a film of InP(110) on Cu₃TaTe₄(110) was studied in r²SCAN+rVV10 with HSE06 band edges, where its valence offset (film less substrate) equals -0.64 eV and its conduction offset (film less substrate) equals -0.89 eV. a film of BaO₂(001) on NaRhO₂(101̄4) was studied in r²SCAN+rVV10 with HSE06 band edges, where its valence offset (film less substrate) equals -1.17 eV and its conduction offset (film less substrate) equals -0.56 eV. Within r²SCAN+rVV10 with HSE06 band edges, a film of CaF₂(111) on rhombohedral GeTe(112̄0) is found to have a valence offset (film less substrate) of -5.50 eV and a conduction offset (film less substrate) of 3.29 eV. Within r²SCAN+rVV10 with HSE06 band edges, a film of ZrS₂(0001) on CdTe(110) is found to have a valence offset (film less substrate) of -1.33 eV and a conduction offset (film less substrate) of -0.95 eV.